Computed values

Al2AsSb (space group R3m), (11-20) surface, 4.2 Å film
functional: PBEsol
surface energy per unit area: 0.55 J m⁻²

BiSbTe3 (space group R3m), 2D sheet, 2-layer
functional: r2SCAN+rVV10
remark: doubtful
electron affinity (EA): 4.26 eV

(11-20) CrTe2Zn surface (space group R-3m), 3.9 Å thick film
functional: PBEsol
remark: not the ground state
mean nearest-neighbour (NN) spacing: 2.586 angstrom
distance between the top and bottom atomic planes of the slab: 2.474 angstrom
smallest interatomic separation: 2.562 angstrom

(010) CGeSi4 surface (space group Imm2), 5.4 Å thick film
functional: PBEsol
DOS within ~0.2 eV of E_F: 0.442 states/eV per atom

AsIMg2 (space group P3m1), Au substitutional on Mg (AuMg) (3-fold site), 1 in every 18, with -0.75% equibiaxial strain parallel to (0001) in the ordered crystal's frame
functional: PBEsol
calculated width of the largest electronic gap close to E_F: 0.438 eV
calculated E_LUMO − E_HOMO: 0.000 eV

BLaNNi (space group P4/nmm), Cu substitutional on Ni (CuNi), substitution level 1/8
functional: PET-OMat-S (machine-learned potential)
substitution energy E_sub: 0.72 eV

(10-10) CSi surface (space group P63/mmc), 10.0 Å thick film
functional: PBE+D3(BJ)
remark: doubtful: it includes the strain energy of another functional's geometry
surface energy per unit area: 3.70 J m⁻²
measured: CSi (phase not stated): mean surface energy = 2.8 J/m² (ceramic)

AgMo (space group P21/m)
functional: PBE
DOS within ~0.2 eV of E_F: 0.530 states/eV per atom
Fermi velocity averaged over the Fermi surface: 4.949 10⁵ m/s

Al2N3Y (space group P-3m1), neutral vacant Y site (VY), supercell size: 24 atoms, reference: pure elements
functional: PET-OMat-S (machine-learned potential)
energy of formation: 6.06 eV

Ge2NiRu (space group P21)
functional: PBE
remark: doubtful
DOS within ~0.2 eV of E_F: 0.196 states/eV per atom

(001) wolframite-type NiO4W surface, 9.8 Å thick film
functional: PBEsol
mean nearest-neighbour (NN) spacing: 1.845 angstrom
distance between the top and bottom atomic planes of the slab: 9.030 angstrom
smallest interatomic separation: 1.764 angstrom

CsCl-type CsI (space group Pm-3m), (110) surface, 13.2 Å film
functional: PBE+rVV10L
ionization potential: 4.97 eV
measured: CsI (Pm-3m): ionisation energy = 6.45 eV (photoelectric threshold)